r²SCAN+rVV10 predicts that C11H12ClF3N2O2RuS (P-1) has a closest Ru–Cl contact distance of 2.40 Å.
r²SCAN gives the Ti-Co-Al compound Ti4Co5Al (P4/mmm) a closest Ti–Co contact distance of 2.52 Å and a closest Co–Al contact distance of 2.55 Å.
r²SCAN predicts that the Ba-Pd-Au compound BaPd5Au7 (Imm2) has a closest Pd–Au contact distance of 2.71 Å, a closest Pd–Pd contact distance of 2.71 Å and a closest Ba–Au contact distance of 3.19 Å.
r²SCAN predicts that LiAg2SbCl6 (R3) has a closest Ag–Cl contact distance of 2.60 Å, a closest Li–Cl contact distance of 2.61 Å and a closest Sb–Cl contact distance of 2.64 Å.
r²SCAN predicts that ZrPt7Si2 (I4/mmm) has a closest Pt–Si contact distance of 2.46 Å and a closest Zr–Pt contact distance of 2.82 Å.
r²SCAN+rVV10 predicts that C4H9NO3 (P212121) has a closest H–O contact distance of 0.99 Å, a closest H–N contact distance of 1.03 Å, a closest C–H contact distance of 1.09 Å and a closest C–O contact distance of 1.25 Å.
r²SCAN gives the Zr-Ti-Pt compound ZrTiPt (Amm2) a closest Ti–Ti contact distance of 2.56 Å, a closest Ti–Pt contact distance of 2.60 Å and a closest Zr–Pt contact distance of 2.93 Å.
r²SCAN gives the strontium nickel copper silicide Sr2NiCu3Si2 (P3m1) a closest Ni–Si contact distance of 2.37 Å, a closest Cu–Si contact distance of 2.39 Å, a closest Sr–Ni contact distance of 2.95 Å and a closest Sr–Cu contact distance of 3.00 Å.
r²SCAN predicts that the Ni-Rh-Ir compound NiRh2Ir3 (C2/c) has a closest Ni–Rh contact distance of 2.64 Å and a closest Ir–Ir contact distance of 2.65 Å.
r²SCAN predicts that the Ni-Ga-Al compound Ni6GaAl2 (P-3m1) has a closest Ni–Al contact distance of 2.35 Å and a closest Ni–Ga contact distance of 2.43 Å.
r²SCAN+rVV10 gives C17H15N3S2 (P-1) a closest H–N contact distance of 1.04 Å, a closest C–H contact distance of 1.08 Å, a closest C–N contact distance of 1.28 Å, a closest C–C contact distance of 1.33 Å and a closest C–S contact distance of 1.67 Å.
r²SCAN+rVV10 gives the strontium calcium bromide SrCa2Br6 (C2/m) a closest Ca–Br contact distance of 2.89 Å and a closest Sr–Br contact distance of 3.02 Å.
r²SCAN gives the lanthanum magnesium rhodium phosphide La2MgRh3P4 (P-4m2) a closest Rh–P contact distance of 2.35 Å, a closest Mg–P contact distance of 2.56 Å and a closest La–P contact distance of 3.15 Å.
r²SCAN predicts that the cesium gadolinium molybdenum oxide CsGdMo2O8 (P2/c) has a closest Mo–O contact distance of 1.72 Å, a closest Gd–O contact distance of 2.33 Å and a closest Cs–O contact distance of 3.14 Å.
r²SCAN predicts that RbSbO(OH)4 (P-1) has a closest O–H contact distance of 0.97 Å, a closest Sb–O contact distance of 1.97 Å and a closest Rb–O contact distance of 2.94 Å.
r²SCAN gives the strontium indium germanide Sr2In3Ge (Cm) a closest In–Ge contact distance of 2.89 Å, a closest In–In contact distance of 2.92 Å, a closest Sr–Ge contact distance of 3.37 Å and a closest Sr–In contact distance of 3.37 Å.
r²SCAN gives Ge5F12 (P21/c) a closest Ge–F contact distance of 1.76 Å.
r²SCAN+U predicts that the magnesium gallium vanadium oxide MgGa2VO6 (P1) has a closest V–O contact distance of 1.79 Å, a closest Ga–O contact distance of 1.89 Å and a closest Mg–O contact distance of 2.01 Å.
r²SCAN gives La3Cu2Zn4 (C2/m) a closest Cu–Zn contact distance of 2.45 Å, a closest La–Cu contact distance of 2.91 Å and a closest La–Zn contact distance of 3.02 Å.
r²SCAN gives BaZnTeO5 (C2/c) a closest Te–O contact distance of 1.92 Å, a closest Zn–O contact distance of 1.95 Å and a closest Ba–O contact distance of 2.65 Å.
r²SCAN+rVV10 gives the magnesium tin selenide Mg3SnSe4 (I-42m) a closest Mg–Se contact distance of 2.56 Å and a closest Sn–Se contact distance of 2.89 Å.
r²SCAN predicts that the Hf-Mo-Mn compound Hf3MoMn8 (P1) has a closest Mn–Mn contact distance of 2.48 Å, a closest Mo–Mn contact distance of 2.85 Å and a closest Hf–Mn contact distance of 2.86 Å.
r²SCAN predicts that the silver selenide Ag3Se2 (P-421m) has a closest Ag–Se contact distance of 2.61 Å.
r²SCAN predicts that potassium hexanitroruthenate(II) (R-3) has a closest N–O contact distance of 1.25 Å, a closest Ru–N contact distance of 2.05 Å and a closest K–O contact distance of 2.81 Å.
r²SCAN+rVV10 gives C6H16Cl2N2O3 (P21) a closest H–O contact distance of 0.98 Å, a closest H–N contact distance of 1.04 Å, a closest C–H contact distance of 1.09 Å and a closest H–Cl contact distance of 2.05 Å.
r²SCAN gives the yttrium nickel germanide YNi2Ge3 (I4/mmm) a closest Ni–Ge contact distance of 2.32 Å and a closest Y–Ge contact distance of 3.05 Å.
r²SCAN+rVV10 gives the rubidium ytterbium telluride Rb2YbTe2 (Ibam) a closest Yb–Te contact distance of 3.01 Å and a closest Rb–Te contact distance of 3.61 Å.
r²SCAN+rVV10 gives C8H9NO6 (Pc) a closest H–O contact distance of 1.01 Å, a closest H–N contact distance of 1.05 Å, a closest C–H contact distance of 1.08 Å and a closest C–O contact distance of 1.21 Å.
r²SCAN+rVV10 gives the indium chromium telluride InCrTe2 (R3m) a closest Cr–Te contact distance of 2.76 Å and a closest In–Te contact distance of 3.26 Å.
r²SCAN+rVV10 gives Ta4CTe8 (Pbam) a closest Ta–C contact distance of 2.14 Å, a closest Ta–Te contact distance of 2.73 Å and a closest Te–Te contact distance of 2.80 Å.
r²SCAN+U+rVV10 gives the rubidium iron chloride Rb3FeCl5 (I422) a closest Fe–Cl contact distance of 2.30 Å and a closest Rb–Cl contact distance of 3.20 Å.
r²SCAN gives Zn2InVO6 (C2/c) a closest V–O contact distance of 1.67 Å, a closest Zn–O contact distance of 2.00 Å and a closest In–O contact distance of 2.10 Å.